Ga vacancy (V_Ga) near the heterojunction of pseudomorphic Al0.25Ga0.75N with GaN(0001), 1.6 Å into the GaN from interface 2, the N face, (000-1), of GaN against Al0.25Ga0.75N, at a site bonded to 4 N, Fermi level at the VBM of GaN, against α-Ga; hybrid DFT (HSE06) (remark: one site in one model; the defect moves or rebonds away from this site; a hybrid's energy for a metal is a doubtful reference; not checked against measurements); ΔEf, charge state +4: 5.24 eV; ΔEf, charge state +3: 5.28 eV; ΔEf, charge state +2: 6.29 eV
adsorbed CH2CC on Al-terminated NiAl(100); r²SCAN+rVV10//rev-vdW-DF2 (remark: the same calculation in rev-vdW-DF2 missed its lab check); formation energy ΔEf with respect to gaseous CH4 and H2: 3.48 eV
Al(C2H5)Cl on the Al/Cu-terminated (101) facet of the θ phase of CuAl2; optB88-vdW//rev-vdW-DF2 (remark: the same calculation in rev-vdW-DF2 missed its lab check); formation energy taking Al(s), CH4(g), HCl(g) and H2(g) as the reference states: -0.85 eV
AlH(Me-amd) adsorbed on Al/Cu-terminated η2-CuAl(001) (axes b < c < a), Me-amd: N,N'-dimethylacetamidinate; optB88-vdW//rev-vdW-DF2 (remark: the same calculation in rev-vdW-DF2 missed its lab check); formation energy taking Al(s), CH4(g), NH3(g) and H2(g) as the reference states: 1.35 eV
an As vacancy near the interface of HfO2 on GaAs(110), 0.9 Å into the GaAs from interface 1, the upper (110) face of GaAs against HfO2, at a site bonded to 3 Ga + 1 Hf, Fermi level at the VBM of GaAs, against grey As; hybrid DFT (HSE06) (remark: one site in one model; includes a wider rearrangement of the stack; not converged with the cell's size; not checked against measurements); ΔEf, charge state +1: 1.33 eV; ΔEf, charge state 0: 2.15 eV; ΔEf, charge state -1: 2.67 eV
Co(CO)2 on Si-terminated CoSi2(111) with 2.7 Co atoms per nm² preadsorbed, simulation cell of 1.12 nm² in the surface plane; r²SCAN+rVV10//rev-vdW-DF2 (remark: the same calculation in rev-vdW-DF2 missed its lab check on clean surfaces; may include the slab's own magnetism; the program warned about an electronic state); formation energy taking Co(s), CH4(g), H2O(g) and H2(g) as the reference states: 3.34 eV; change in E_ads with respect to the pristine surface (positive = less strongly bound): 0.69 eV
H adatom on Si-terminated tetragonal MoSi2(112) at a C6H6 precoverage of 1.8 nm⁻², simulation cell of 1.65 nm² in the surface plane; r²SCAN+rVV10//rev-vdW-DF2 (remark: the same calculation in rev-vdW-DF2 missed its lab check on clean surfaces; an adsorbed state may be short-lived); formation energy relative to H2(g): -0.41 eV
Al vacancy near the pseudomorphic Al0.5Ga0.5N/GaN(0001) interface, 1.6 Å into the Al0.5Ga0.5N from interface 1, the Ga face, (0001), of GaN against Al0.5Ga0.5N, at a site bonded to 4 N, Fermi level at the VBM of GaN, against fcc Al; hybrid DFT (HSE06) (remark: one site in one model; the defect moves or rebonds away from this site; a hybrid's energy for a metal is a doubtful reference; not checked against measurements); ΔEf, charge state +4: 7.06 eV; ΔEf, charge state +3: 7.04 eV
NiCp adsorbed on Al-terminated Ni2Al3(10-11); rev-vdW-DF2 (remark: this method missed its lab check); formation energy relative to Ni(s), CH4(g) and H2(g): 3.54 eV
Ga_Si near the a-SiO2/a-InGaZnO4 interface, 0.3 Å into the amorphous SiO2 from interface 2, at a site bonded to 4 O, Fermi level at the VBM of amorphous InGaZnO4, against α-Ga and Si; hybrid DFT (HSE06) (remark: one site in one model; a hybrid's energy for a metal is a doubtful reference; not checked against measurements); ΔEf, charge state +1: 4.48 eV; ΔEf, charge state 0: 5.00 eV; ΔEf, charge state -1: 5.87 eV
NH2 adsorbed on the (111) surface of Rh precovered with 2.5 Me-amd per nm², 1.57 nm² cell, Me-amd: N,N'-dimethylacetamidinate; r²SCAN+rVV10//rev-vdW-DF2 (remark: the same calculation in rev-vdW-DF2 missed its lab check on clean surfaces; the slab's lower magnetic state isn't used); formation energy ΔEf with respect to gaseous NH3 and H2: -0.43 eV
interstitial O near the interface of amorphous Al2O3 on amorphous SiO2, 0.5 Å into the amorphous Al2O3 from interface 2, bonded to 1 O + 1 Si at charge +1, bonded to 1 Al + 1 Si at charge -2, Fermi level at the VBM of amorphous Al2O3, against O2 molecules; HISS (remark: one site in one model; not converged with the cell's size; not checked against measurements); ΔEf, charge state +1: -0.43 eV
interstitial H near the interface of Al2O3 on cation-terminated In0.5Ga0.5As(001), 0.6 Å into the amorphous Al2O3 from interface 1, the upper cation-terminated (001) face of In0.5Ga0.5As against Al2O3, bonded to 1 O at charge +1, bonded to 1 O at charge -1, Fermi level at the VBM of In0.5Ga0.5As, against H2 molecules; HISS (remark: one site in one model; not checked against measurements); ΔEf, charge state +1: -0.84 eV
interstitial F in amorphous In-Ga-Zn-O with an In:Ga:Zn atomic ratio of 1:3:2, site where it relaxes to a fluoride ion in the -1 charge state, F coordinated to Ga (2.00 Å) and In (2.24 Å), Fermi level at the CBM, relative to ½F2; HISS (remark: a learned potential made the glass; not checked against measurements; one site in one model); ΔEf (charge -1): -4.18 eV
silicon interstitial close to the SiO2/Si3N4 interface, 2.4 Å into the amorphous Si3N4 from interface 1, bonded to 2 N + 1 O + 1 Si at charge +2, bonded to 2 N + 1 Si at charge -2, Fermi level at the VBM of amorphous Si3N4, against Si; DFT (r2SCAN) (remark: one site in one model; the defect moves or rebonds away from this site; not checked against measurements); ΔEf, charge state 0: 1.72 eV
Al(CH3) on Al/Rh-terminated RhAl(110) in the presence of preadsorbed carbon (8.9 × 10¹⁴ atoms/cm²), simulation cell of 1.01 nm² in the surface plane; rev-vdW-DF2 (remark: this method missed its lab check on clean surfaces; the surface itself rearranges; the layer rearranges into a lower form than its reference; may include a further rebuilding of the surface; the layer is metastable); formation energy relative to Al(s), CH4(g) and H2(g): -1.71 eV; change in E_ads with respect to the pristine surface (positive = less strongly bound): -0.76 eV
extra O atom at an interstitial site near the amorphous ZrO2/amorphous Al2O3 interface, on the a-ZrO2 side, 3.2 Å from interface 2, bonds: 2 O at charge +2, 3 Zr at charge -2, Fermi level at the valence band maximum of a-ZrO2, chemical potential from O2 molecules; DFT (r2SCAN) (remark: one site in one model; not checked against measurements); ΔEf, charge state +1: 0.18 eV; ΔEf, charge state 0: 0.68 eV; ΔEf, charge state -2: 2.74 eV
adsorbed atomic H on Si-terminated NiSi2(111) precovered with CH2CHCH2 at 5.2 × 10¹⁴ cm⁻², simulation cell of 1.15 nm² in the surface plane; r²SCAN+rVV10//rev-vdW-DF2 (remark: the same calculation in rev-vdW-DF2 missed its lab check on clean surfaces; the surface itself rearranges; the layer has a lower arrangement that the search missed; the search may have missed a lower arrangement of the layer); formation energy relative to H2(g): -0.72 eV; change in E_ads with respect to the pristine surface (positive = less strongly bound): -0.31 eV
extra O atom at an interstitial site near the amorphous HfO2/amorphous InGa3Zn2O8 interface, 6.3 Å into the amorphous InGa3Zn2O8 from interface 1, bonded to 1 Ga + 1 O at charge +1, bonded to 1 Ga + 1 In + 2 Zn at charge -2, Fermi level at the VBM of amorphous InGa3Zn2O8, against O2 molecules; DFT (r2SCAN) (remark: one site in one model; not converged with the cell's size; not checked against measurements); ΔEf, charge state -2: 2.81 eV
interstitial H atom near the interface of Al2O3 with Al0.25Ga0.75N(0001), 5.1 Å deep in amorphous Al2O3, from the Ga-face Al0.25Ga0.75N(0001) interface (no. 1), bonded to 1 O (charge +1) or 2 Al (charge -1), EF at the Al0.25Ga0.75N valence-band edge, referred to H2 molecules; DFT (r2SCAN) (remark: one site in one model; not checked against measurements); ΔEf, charge state +1: -2.03 eV
a Si vacancy near the interface of Si2N2O on Si(001), 0.9 Å into the Si from interface 2, at a site bonded to 1 N + 1 O + 2 Si, Fermi level at the VBM of Si, against Si; DFT (r2SCAN) (remark: one site in one model; its rebonding leaves an atom further out short of a bond; not checked against measurements); ΔEf, charge state +2: 3.09 eV
H_i in a-In-Sn-O (In:Sn = 9:1), site-averaged, Fermi level at the conduction band minimum (n-type limit), ½H2 reference; DFT (r2SCAN) (remark: a learned potential made the glass; not checked against measurements; some of its traps are shallow in r2SCAN, and may ionise in a larger cell); ΔEf (charge -1): 1.53 eV
Mo_Al near the a-Al2O3/monolayer MoS2 interface, 5.0 Å into the amorphous Al2O3 from interface 1, at a site bonded to 4 O, Fermi level at the VBM of monolayer MoS2, against bcc Mo and fcc Al; HISS (remark: one site in one model; includes a wider rearrangement of the stack; a hybrid's energy for a metal is a doubtful reference; not checked against measurements); ΔEf, charge state +2: 0.97 eV
CHCHCH adsorbed on Si/Ti-terminated C54-TiSi2(131) (axes a < b < c); RPBE//rev-vdW-DF2 (remark: the same calculation in rev-vdW-DF2 missed its lab check); formation energy ΔEf with respect to gaseous CH4 and H2: 3.51 eV
orthorhombic IrSi (Pnma), neutral vacancy on the iridium sublattice, chemical-potential range limited by precipitation of the pure elements or by vacancies forming spontaneously, without other compounds as competing phases; RPBE on r²SCAN geometries (remark: not checked against measurements); formation energy under Ir-rich conditions: 1.65 eV; formation energy under Si-rich conditions: 0.32 eV
C on Si's site near the interface of SiO2 on 4H-SiC(1-100), 1.3 Å into the amorphous SiO2 from interface 1, at a site bonded to 4 O, Fermi level at the VBM of 4H-SiC, against graphite and Si; hybrid DFT (HSE06) (remark: one site in one model; not checked against measurements); ΔEf, charge state +1: 7.09 eV; ΔEf, charge state 0: 6.72 eV
Ge on Si's site near the interface of SiO2 on Si0.5Ge0.5(001) strained to Si, 5.8 Å into the amorphous SiO2 from interface 1, at a site bonded to 4 O, Fermi level at the VBM of Si0.5Ge0.5, against Ge and Si; DFT (r2SCAN) (remark: one site in one model; not checked against measurements); ΔEf, charge state 0: 3.76 eV
atomic H adsorbed on Ru/Si-terminated CsCl-type RuSi(110) precovered with 14.4 H per nm², simulation cell of 0.97 nm² in the surface plane; rev-vdW-DF2 (remark: this method missed its lab check on clean surfaces); formation energy relative to H2(g): -0.05 eV; change in E_ads with respect to the pristine surface (positive = less strongly bound): 0.17 eV
an O vacancy near the interface of Al2O3 on Ga-terminated GaAs(001), 0.1 Å into the amorphous Al2O3 from interface 2, the lower cation-terminated (001) face of GaAs against Al2O3, at a site bonded to 1 Al + 2 Ga, Fermi level at the VBM of GaAs, against O2 molecules; hybrid DFT (HSE06) (remark: one site in one model; not checked against measurements); ΔEf, charge state +1: 4.41 eV; ΔEf, charge state 0: 4.16 eV; ΔEf, charge state -1: 5.70 eV; ΔEf, charge state -2: 7.31 eV
Si monovacancy in the vicinity of the Si0.75Ge0.25(110)/SiO2 interface with Si0.75Ge0.25 biaxially strained to the Si lattice parameter, 0.8 Å from interface 2 toward the Si0.75Ge0.25 interior, site neighbours 1 O + 3 Si, Fermi level at the valence-band edge of Si0.75Ge0.25, relative to elemental Si; hybrid DFT (HSE06) (remark: one site in one model; includes a wider rearrangement of the stack; its rebonding leaves an atom further out short of a bond; not checked against measurements); ΔEf, charge state +1: 3.23 eV
Ru(acac)2 adsorbed on Al-terminated RuAl(100) precovered with 7.4 Al per nm², 1.61 nm² cell, acac: acetylacetonate; r²SCAN+rVV10//rev-vdW-DF2 (remark: the same calculation in rev-vdW-DF2 missed its lab check on clean surfaces); formation energy taking Ru(s), CH4(g), H2O(g) and H2(g) as the reference states: 7.44 eV
H(ads) on Mo(110) predosed with I to 5.3 atoms per nm², simulation cell of 1.12 nm² in the surface plane; optB88-vdW//rev-vdW-DF2 (remark: the same calculation in rev-vdW-DF2 missed its lab check on clean surfaces); formation energy relative to H2(g): -0.57 eV; change in E_ads with respect to the pristine surface (positive = less strongly bound): 0.10 eV